Calculated properties

GdAgCuI5 [P21] by r2SCAN => formation energy per atom -0.90 eV/atom
rock-salt niobium mononitride by r2SCAN => formation energy per atom -1.11 eV/atom; vs experiment: NbN (phase not stated): formation enthalpy = -246.7 kJ/mol (298 K)
Li2MgSnSe4 [Pc, monoclinic] by r2SCAN+rVV10 => formation energy per atom -1.09 eV/atom
magnesium dihydroxide [Cm, monoclinic] by vdW-DF-cx => formation energy per atom -1.77 eV/atom; vs experiment: Mg(OH)2 (P-3m1): formation enthalpy = -924.54 kJ/mol (298.15 K)
Rb2HfS3 [Cmc21] by PBE => formation energy per atom -1.50 eV/atom
Bi2ScGaO6 [R3, rhombohedral] by vdW-DF3-opt2 => formation energy per atom -2.11 eV/atom
Mg4MnO5 [C2/m] by r2SCAN+U => formation energy per atom -2.81 eV/atom
Sr2Pd [Fm-3m, cubic] by r2SCAN => formation energy per atom -0.42 eV/atom
Lu4Zr2O7N2 [C2/m, monoclinic] by HSE06 => formation energy per atom -3.13 eV/atom
vanadium(IV) oxide [Fd-3m, cubic] by r2SCAN+U => formation energy per atom -2.33 eV/atom; vs experiment: V2O4 (P21/c): formation enthalpy = -342 kcal/mol (298 K)
RbSiBO4 [P31c, trigonal] by PBE => formation energy per atom -2.45 eV/atom
Tl3Cu8S8 [Imm2], no spin by r2SCAN => formation energy per atom -0.31 eV/atom